DFT results

Compound, Symmetry, System, Theory, Remark, Result
H⁺ fragment ion production via e⁻ + TaH4 → TaH3 + H⁺ + 2e⁻ in the gas phase, -, -, r2SCAN-D4//ωB97X-D3(BJ), not checked against measurements, minimum energy thermochemically required for the reaction at 0 K 16.54 eV
"GaN(0001), with NH2 on three in four of the top Ga atoms and NH3 on the rest", -, "band of the Ga-N stretch of NH2 bonded to Ga (mixed with the torsion of NH2 bonded to Ga; motion of the slab's own bonds; 10 modes per cell), 1.0 nm² cell", rev-vdW-DF2, the slab has an unscreened polarization field, mean internuclear distance r of the bonds taking part in the stretch 1.934 Å
pseudomorphic Re/ZrN(100) with a clean substrate surface, -, -, r2SCAN+rVV10, -, biaxial strain ε vs. bcc (100) at equal volume per atom (tensile > 0) 5.1 %
bare molybdenum(110), -, "inhibitor layer of butanoic acid (bound by nPrCOOH → C4H7O* + O* + ½ H2), 1.54 nm² supercell", rev-vdW-DF2//r2SCAN+rVV10, r2SCAN+rVV10 missed its lab check on layers' densities and losses; the first product reacted further, "θ_sat, until sites run out or further molecules gain over 1.9 eV less than the first 3.9 molecules per nm²"
CHCHCHCHCH* → CHCHCHCCH* + H* on Cu(111), -, -, rev-vdW-DF2, not checked against measurements, "reaction energy relative to isolated adsorbed species, without coadsorbate interactions 0.44 eV"
amorphous Al2O3 with 7.2 F per nm², -, "reacted SiF4 (split into F3Si (on Al, F and O) and F (on Al)), coverage 0.90 per nm²", r2SCAN on r2SCAN+rVV10 geometries, "one small patch, and a learned potential made the glass; the surface is metastable, as it has a lower form; other products may be lower", E_vac(with adsorbate) − E_vac(without adsorbate) 0.28 eV
α-SnO, -, Nb_Sn, r2SCAN+rVV10 with HSE06 band edges, a charge may not be stable; this method missed its lab check, most positive thermodynamically stable charge state 2 e
gaseous GeHCl2, -, name: dichlorogermyl radical, ωB97M-V without VV10//ωB97X-D3(BJ), not checked against measurements, mean static electronic polarisability 9.16 Å3
"SiMe3(OH) adsorbed on bare cubic TaN(100), distorted", -, molecularly adsorbed at 0.65 per nm², r2SCAN+rVV10, "this method missed its lab check; the thin slab distorts; the surface is metastable, as it has a lower form; at best metastable, as a reacted form is lower in r2SCAN+rVV10", binding energy to the surface (negative if bound) -1.46 eV
AlHF → AlF + H (gas phase), -, -, r2SCAN-D4//ωB97X-D3(BJ), not checked against measurements, bond dissociation energy at 0 K 1.64 eV
wurtzite-phase Al0.67Sc0.33N (0001) layer between two grounded Hf (0001) contacts, -, "8-cation-layer film, minority cations ordered in zigzag chains, hcp-Hf electrodes strained to the film lattice, monodomain", PBEsol with a finer k-mesh on r2SCAN+rVV10 geometries, "the same calculation in HSE06 missed its lab check; an interface reacted; a band edge is near the Fermi level in r2SCAN+rVV10, so carriers may spill into the film", electron Schottky barrier height with polarization pointing away from the interface -0.01 eV; electron SBH at the interface on the head side of the polarization vector 0.64 eV; φBp at the interface where P points from the electrode into the film 2.72 eV; hole injection barrier at the electrode to which the polarization points 2.06 eV
amorphous HfO2 with 6.7×10¹⁴ OH/cm², -, "(cyclopentadienyl)tris(dimethylamido)hafnium adsorbed on a full inhibitor layer of CF3COOH (bound by CF3COOH + OH* → C2O2F3* + H2O; 4.2 per nm²), 1.19 nm² supercell", HSE06-D3(BJ)//r2SCAN+rVV10, not checked against measurements; one patch of a glass that a learned potential made, ΔE_ads for the molecularly adsorbed state (negative = stable) -0.60 eV
first activated complex in the rupture of the Si-N bond of the SiBN model cluster Si(NH2)3-NHBH2 by the combined action of HF and H3O⁺ in aqueous medium, -, "3 further explicit waters, etchant at 1 mol/L, its parts already together, associative path; at this point: Si-O forms", B3LYP-D4/C-PCM, -, length of the Si–N bond to the leaving group 1.703 Å; imaginary-mode frequency νi (magnitude) 58 cm-1; forming Si–O bond distance 2.845 Å; angle θ between the incipient bond and the bond to the leaving group (LG) 79 degrees
SiF2I2 adspecies on the Si-terminated (011) surface of PtSi (cell axes b < a < c), -, -, rev-vdW-DF2, this method missed its lab check on binding energies, harmonic free energy of adsorption at 10 Pa and 200 °C 0.84 eV; harmonic free energy of adsorption at 10 Pa and 300 °C 1.10 eV; harmonic free energy of adsorption at 10 Pa and 400 °C 1.35 eV
gaseous Zr(NMe2)⁻, -, anion of: (dimethylamido)zirconium, ωB97M-V//ωB97X-D3(BJ), -, ground-state 2S + 1 value 3
"amorphous Si3N4, surface groups: 4.3 NH2/nm² + 4.3 NH/nm²", -, "bis(cyclopentadienyl)ruthenium adsorbed on a full inhibitor layer of acetic acid (bound by AcOH + NH2* → C2H3O2* + NH3; 4.3 per nm²), 1.16 nm² supercell", transition-state theory on r2SCAN+rVV10, not checked against measurements; one patch of a glass that a learned potential made; the slab has a lower form; with estimated vibrations, activation energy for molecular desorption from the Arrhenius equation at 250 °C 0.65 eV; log10(ν_des / s⁻¹) for desorption of the intact molecule at 250 °C 16.3; common logarithm of k_des in s⁻¹ for the molecularly adsorbed species leaving intact at 150 °C 8.5; common logarithm of k_des in s⁻¹ for the molecularly adsorbed species leaving intact at 250 °C 10.0; common logarithm of k_des in s⁻¹ for the molecularly adsorbed species leaving intact at 350 °C 11.0
molecular O2 interstitial defect in amorphous GaZnO (Ga/Zn = 1/5), -, "charge -2, as a peroxide ion, with O bonded to Zn at 1.97 Å, Zn at 2.08 Å, and O bonded to Zn at 2.00 Å, Zn at 2.11 Å", DFT-r2SCAN, a learned potential made the glass, O–O bond length 1.503 Å; highest harmonic vibrational frequency of the defect atoms (host fixed) 838 cm-1; Bader charge averaged over those O atoms -0.72 e
thermal ALD of Rh on Rh(111) using Rh(acac)(CO)2 and HCOOH, -, "doses: 10 Pa for 2 s then 100 Pa for 10 s, with 5 s purges, acac: acetylacetonate", a mean-field microkinetic model on RPBE//rev-vdW-DF2 (worse than guessing on published processes), "this model missed its lab check; the model has no sink for the precursor's carbon, so any that stays limits growth; saturation is unsure, as dense layers rebuild the surface; no growth of Rh, with solid C favoured; that may be false, as this functional puts deposition too far uphill; not yet steady", net growth per cycle (GPC) of Rh at 100 °C 0.00 atoms/nm²
non-crystalline Ga2O3, -, "O atom (bonded to 4 Ga; 3.90 Å from the defect) at interstitial H (charge -1; as H on metal; nearest metals Ga at 1.5 Å, Ga at 2.9 Å, Ga at 2.9 Å, Ga at 3.0 Å and Ga at 3.0 Å)", DFT-r2SCAN, "not checked against measurements; a learned potential made the glass; usually not the lowest form at this charge; includes a lasting rearrangement of the glass; without the cell's charged background, about 0.2 eV higher per unit of positive charge; with the core hole its sign may differ", initial-state O 1s core-level binding energy shift relative to the O average in the defect-free film -0.10 eV; defect-induced initial-state shift in the O 1s binding energy of the same atom -0.13 eV
gas-phase reaction PMe2(NEtMe) → PMe2 + NEtMe, -, -, a collision-limit estimate on ωB97M-V//PBE0-D3(BJ), not checked against measurements, common logarithm of an upper bound on the high-pressure-limit rate constant in s⁻¹ at 200 °C -12.3; common logarithm of an upper bound on the high-pressure-limit rate constant in s⁻¹ at 300 °C -6.7; common logarithm of an upper bound on the high-pressure-limit rate constant in s⁻¹ at 400 °C -2.8
polar orthorhombic (Pca21) ZrO2 with In on 12.5% of the cation sites and Ta on 12.5% of the cation sites, -, "fully relaxed, one Zr24In4Ta4O64 special quasirandom structure (SQS), single-domain, x_1 along the long axis and x_3 along P, with P referenced to fluorite", DFT-r2SCAN, not checked against measurements, "d33 -2.4 pm/V; d31 -9.5 pm/V; d32 -1.9 pm/V; d15 -6.1 pm/V; d24 7.8 pm/V; piezoelectric strain coefficient d33,f of a laterally clamped film, along c -5.01 pm/V"
"alpha-cristobalite SiO2 (101) surface, single silanol coverage 4.9 /nm²", -, "reaction Hf-O-H* + AlMe3 → Hf-O-AlMe2* + CH4 (next cycle's ligand exchange; following O-H* + HfCl4 → O-HfCl3* + HCl and then O-HfCl3* + H2O → O-HfCl2(OH)* + HCl and then O-HfCl2(OH)* + H2O → O-HfCl(OH)2* + HCl and then O-HfCl(OH)2* + H2O → O-Hf(OH)3* + HCl; the grafted Hf is bonded to one O and one OH of the surface), 1.63 nm² surface cell", HSE06-D3(BJ)//r2SCAN+rVV10, r2SCAN+rVV10 missed its lab check on barriers, "Ea (relative to the adsorbed state) 0.67 eV; ETS − E(separated reactants) -0.85 eV; reverse activation barrier measured from the adsorbed final state 1.46 eV; energetic span δE, max(Ej − Ei) with state j after state i, desorption included 0.67 eV"
zinc-blende GaP, F-43m, "Ru on Ga's site, net spin 1 μB at charge 0 and 2 μB at charge -1", DFT-r2SCAN, the spin is unsure; this method missed its lab check, (0/−) level relative to the valence band maximum 1.18 eV; (0/−) level's depth below the conduction band minimum 0.66 eV
amorphous 2:3:1 indium-gallium-zinc oxide, -, "O atom (bonded to 1 Ga and 3 Zn; 3.26 Å from the defect) at an O vacancy (charge +2; the missing O was bonded to 1 In, 2 Ga and 1 Zn; nearest metals Ga at 1.9 Å, Ga at 2.2 Å, Zn at 2.3 Å, In at 2.7 Å and Ga at 3.0 Å)", HSE06 on r2SCAN geometries, such values missed their lab check; a learned potential made the glass, ¹⁷O QCC (C_Q) -1.76 MHz
isolated Te⁰–Te⁰ atom pair, -, lowest-energy spin-unrestricted solution found, scalar-relativistic r2SCAN, -, net number of unpaired electrons at 1.4 Å 2; net number of unpaired electrons at 1.5 Å 2; net number of unpaired electrons at 1.6 Å 2; net number of unpaired electrons at 1.8 Å 2; net number of unpaired electrons at 2 Å 2; net number of unpaired electrons at 2.2 Å 2
atomic C on the Ru(0001) surface, -, "1.7 C atoms/nm², most stable site", rev-vdW-DF2, -, max. host atom displacement 0.10 Å; host strain energy E_strain 0.23 eV
the reaction cyclo[CH(SiI)CHCHCHCH]* → (Cp)* + SiI* on Si-terminated MnP-type RhSi(011) (axes b < a < c), -, -, harmonic transition-state theory on RPBE//rev-vdW-DF2, further bonds break past the saddle, "log10(kf/s⁻¹) at 200 °C 9.4; log10(kf/s⁻¹) at 300 °C 10.1; log10(kf/s⁻¹) at 400 °C 10.6; log10 of the reverse rate constant in s⁻¹ at 300 °C, per site at unit coverages 8.7"
gas-phase dissociative ionization e⁻ + SiMe2(OH)2 → SiMe(OH)2⁺ + CH3 + 2 e⁻, -, -, CCSD(T)//ωB97X-D3(BJ), not checked against measurements, minimum energy thermochemically required for the reaction at 0 K 10.39 eV
HO2⁻-mediated Ge–H bond oxidation of the SiGe model cluster GeH2(SiH3)–H in aqueous solution, -, "oxidation by a one-step mechanism, 1 mol dm⁻³ etchant, 3 explicit water molecules added", LC-ωPBE-D3(BJ)/SMD//B3LYP-D4, "this method missed its lab check; the change with temperature is unreliable; B3LYP-D4 and ωB97M-V disagree, so the saddle may be misplaced; ωB97M-V's barriers for Ge and SiGe are far above those from measured etch rates", log10(k_Eyring/s⁻¹) per bond at 80 °C with 1 mol/L etchant -12.2
MoBr2 on the Si-terminated (110) surface of Mo3Si, -, -, rev-vdW-DF2, -, q_ads (Bader) -0.45 e; ΔΦ upon adsorption (1 adsorbate per 1.35 nm²) 0.25 eV; ω_max of the adsorbate (harmonic) 221 cm-1
"aq. HO2⁻ oxidation of SiH2(SiH3)-SiH3 (Si-Si bond, Si cluster model)", -, "3 extra explicit H2O, [etchant] = 1 M, multistep oxidation pathway", ωB97M-V/C-PCM//B3LYP-D4, this method missed its lab check; the change with temperature is unreliable, log10(k_Eyring/s⁻¹) per bond at 80 °C with 1 mol/L etchant 5.3
SiCl3OCH(CH3)2* → CH3CH(CH3)O* + SiCl3* on the Si-terminated C49-TiSi2(021) surface (a < c < b), -, -, RPBE//rev-vdW-DF2, "a lower path, on which other bonds change too, may exist", ETS − E(gas-phase reactant) 2.09 eV